DFT results

Task: estimate the HSE06 result for Si dangling bond back-bonded to two Si and one O near the HfO₂/Si(001) interface (0.4 Å into the Si from interface 1, the upper (001) face of Si against HfO2, total charge -1, reaction: Si-H + H in a bond of the channel → bare Si + H2) (remark: one path at one site in one model; the bonds that change differ from those named; this method missed its lab check).
Answer: energy of the initial state relative to the neutral dangling bond alone, H2 in the gas and an electron at the conduction edge of Si -0.32 eV, energy of the transition state relative to the neutral dangling bond alone, H2 in the gas and an electron at the conduction edge of Si 0.82 eV and energy of the final state relative to the neutral dangling bond alone, H2 in the gas and an electron at the conduction edge of Si 0.23 eV